AlGa₄N₄Sb [Imm2, orthorhombic]; r2SCAN meta-GGA; mean density of states in a window of roughly ±0.4 eV centred on E_F: 0.123 states/eV per atom; maximum phonon frequency at Γ (simulation cell): 658.1 cm⁻¹
Mn₂Mo [Fmmm, orthorhombic]; DFT (PBEsol); mean density of states in a window of roughly ±0.4 eV centred on E_F: 1.508 states/eV per atom; electron spin polarization in an energy window around E_F: 55.76 %; max. atomic spin moment m_s: 1.330 μB
PdSi₂ [Fm3̄m, cubic]; r2SCAN+rVV10; mean density of states in a window of roughly ±0.4 eV centred on E_F: 0.270 states/eV per atom
Bi₅Ga₂O₂Sc [I4/mmm, tetragonal]; rev-vdW-DF2; mean density of states in a window of roughly ±0.4 eV centred on E_F: 0.551 states/eV per atom
CrHfN₃Nb [Imm2, orthorhombic]; r2SCAN meta-GGA; mean density of states in a window of roughly ±0.4 eV centred on E_F: 0.406 states/eV per atom; electron spin polarization in an energy window around E_F: 21.10 %; maximum phonon frequency at Γ (simulation cell): 644.0 cm⁻¹; max. atomic spin moment m_s: 2.660 μB
AlTi₃ [Fmmm, orthorhombic]; rMS-RPBEl; mean density of states in a window of roughly ±0.4 eV centred on E_F: 1.052 states/eV per atom
Ca2CoPtN2 [Pmmm]; OFR2; mean density of states in a window of roughly ±0.4 eV centred on E_F: 0.512 states/eV per atom
ordered CoPt₄Zn₀.₅Cd₀.₅ [I4/mmm, tetragonal], 5 GPa; DFT (PBEsol); mean density of states in a window of roughly ±0.4 eV centred on E_F: 0.819 states/eV per atom; electron spin polarization in an energy window around E_F: -24.79 %; max. atomic spin moment m_s: 1.969 μB
AlBaGa₂Si [I4mm, tetragonal]; HSE06 hybrid DFT; mean density of states in a window of roughly ±0.4 eV centred on E_F: 0.230 states/eV per atom; isotropic shear modulus μ (Hill approximation): 33.75 GPa; Young's modulus (Voigt–Reuss–Hill average): 84.75 GPa; elastic stiffness constant C11: 80.50 GPa; elastic stiffness constant C12: 55.94 GPa; elastic stiffness constant C13: 33.62 GPa
Ta3W2Mo [Cmmm]; r2SCAN+SOC; mean density of states in a window of roughly ±0.4 eV centred on E_F: 0.659 states/eV per atom; W₅Mo–Ta₅Mo mixing energy (Cmmm endmembers as reference): -117.6 meV atom⁻¹
ordered CoAlSi₀.₇₅Ge₀.₂₅ [I4mm, tetragonal]; DFT (PBEsol); mean density of states in a window of roughly ±0.4 eV centred on E_F: 0.524 states/eV per atom; isotropic shear modulus μ (Hill approximation): 78.63 GPa; Young's modulus (Voigt–Reuss–Hill average): 201.5 GPa; maximum phonon frequency at Γ (simulation cell): 445.0 cm⁻¹; CoAlGe–CoAlSi mixing energy (P4/nmm endmembers as reference): 2.819 meV atom⁻¹; Poisson's ratio (Voigt–Reuss–Hill average): 0.281
NbIr2Pt [P4/mmm]; DFT (PBEsol); mean density of states in a window of roughly ±0.4 eV centred on E_F: 0.551 states/eV per atom; maximum phonon frequency at Γ (simulation cell): 199.5 cm⁻¹; NbIr₃–NbPt₃ mixing energy (Pm3̄m endmembers as reference): 2.821 meV atom⁻¹
Ca6AgAuIn4 [I4/mmm]; vdW-DF3-opt2; mean density of states in a window of roughly ±0.4 eV centred on E_F: 0.537 states/eV per atom
Ta3VC4 [Pm-3m]; DFT (PBEsol); mean density of states in a window of roughly ±0.4 eV centred on E_F: 0.435 states/eV per atom; isotropic shear modulus μ (Hill approximation): 219.3 GPa; Young's modulus (Voigt–Reuss–Hill average): 540.4 GPa; maximum phonon frequency at Γ (simulation cell): 665.0 cm⁻¹; TaC–VC mixing energy (Fm3̄m endmembers as reference): 33.20 meV atom⁻¹; Poisson's ratio (Voigt–Reuss–Hill average): 0.232
In₃Ir₂Pd [P4/mmm, tetragonal]; r2SCAN meta-GGA; mean density of states in a window of roughly ±0.4 eV centred on E_F: 0.261 states/eV per atom; maximum phonon frequency at Γ (simulation cell): 192.7 cm⁻¹
Si3Ge2C [Imm2]; r2SCAN meta-GGA; mean density of states in a window of roughly ±0.4 eV centred on E_F: 0.068 states/eV per atom; maximum phonon frequency at Γ (simulation cell): 748.2 cm⁻¹; Si₅C–Ge₅C mixing energy (Imm2 endmembers as reference): -46.84 meV atom⁻¹
Al₂Pt [I4/mcm, tetragonal], cell parameters taken from Al₂Cu; r2SCAN meta-GGA; mean density of states in a window of roughly ±0.4 eV centred on E_F: 0.289 states/eV per atom; Drude plasma energy ħω_p averaged over directions: 7.164 eV; ω_p (basal plane): 7.613 eV; Drude plasma energy ħω_p along the c axis: 6.168 eV; ρ × λ (directional average): 9.796 10⁻¹⁶ Ω m²; basal-plane resistivity scaling figure of merit (ρ_0λ): 9.001 10⁻¹⁶ Ω m²
Ga₅Sc₄Si₃ [Cm, monoclinic]; HSE06 hybrid DFT; mean density of states in a window of roughly ±0.4 eV centred on E_F: 0.412 states/eV per atom; maximum phonon frequency at Γ (simulation cell): 324.9 cm⁻¹
MoN₃Ti₂Zr₆ [C2/m, monoclinic]; HSE06 hybrid DFT; mean density of states in a window of roughly ±0.4 eV centred on E_F: 0.528 states/eV per atom
Al₃Cd₃O₂SSb₃ [Cm, monoclinic]; HSE06 hybrid DFT; mean density of states in a window of roughly ±0.4 eV centred on E_F: 0.085 states/eV per atom; CdAlSbS–CdAlSbO mixing energy (R3m endmembers as reference): 5.274 meV atom⁻¹
AgPd₄Pt₄Zn [C2/m, monoclinic]; GAM; mean density of states in a window of roughly ±0.4 eV centred on E_F: 1.347 states/eV per atom; Pt₂Pd₂Zn–Pt₂Pd₂Ag mixing energy (Immm endmembers as reference): 2.009 meV atom⁻¹
B2Al4N3As3 [P3m1]; HSE06 hybrid DFT; mean density of states in a window of roughly ±0.4 eV centred on E_F: 0.149 states/eV per atom
Ge₃Pd₅Pt [Amm2, orthorhombic]; HISS; mean density of states in a window of roughly ±0.4 eV centred on E_F: 0.165 states/eV per atom; Pt₂Ge–Pd₂Ge mixing energy (P6̄2m endmembers as reference): -21.57 meV atom⁻¹
P₅Ta₃ [Cmcm, orthorhombic], +3% (010) biaxial strain, out-of-plane dimension fixed; TM; mean density of states in a window of roughly ±0.4 eV centred on E_F: 0.539 states/eV per atom; elastic strain energy: 17.23 meV atom⁻¹; average of the two in-plane principal stresses (tension taken as positive): 4.897 GPa
TiSi4TaC6 [P3m1], +1.2% biaxial strain in the (10-10) plane; r2SCAN meta-GGA (remark: doubtful: the average over energy may be far from the value at the Fermi level itself, and can even change the other way); mean density of states in a window of roughly ±0.4 eV centred on E_F: 0.171 states/eV per atom
Cu₃Ni [C2/m, monoclinic]; r2SCAN meta-GGA; mean density of states in a window of roughly ±0.4 eV centred on E_F: 0.531 states/eV per atom; max. atomic spin moment m_s: 0.429 μB
AgAl₄AuCa₆ [I4/mmm, tetragonal]; HSEsol; mean density of states in a window of roughly ±0.4 eV centred on E_F: 0.446 states/eV per atom
ordered Ba₀.₅Sr₀.₅GaAl [P4mm, tetragonal]; rMS-RPBEl; mean density of states in a window of roughly ±0.4 eV centred on E_F: 0.322 states/eV per atom
ordered Ta₀.₅Nb₁.₅Se [P4mm, tetragonal]; rVV10; mean density of states in a window of roughly ±0.4 eV centred on E_F: 0.624 states/eV per atom
Pt₅W [P2/m, monoclinic]; HSE06 hybrid DFT; mean density of states in a window of roughly ±0.4 eV centred on E_F: 0.604 states/eV per atom
AlGa₃N₂PSb [Cm, monoclinic]; PBEsol+D3(BJ); mean density of states in a window of roughly ±0.4 eV centred on E_F: 0.219 states/eV per atom
O₇Sc₂Sr₃ [I4/mmm, tetragonal], cell parameters taken from Ba₃Sc₂O₇; r2SCAN+rVV10; mean density of states in a window of roughly ±0.4 eV centred on E_F: 0.965 states/eV per atom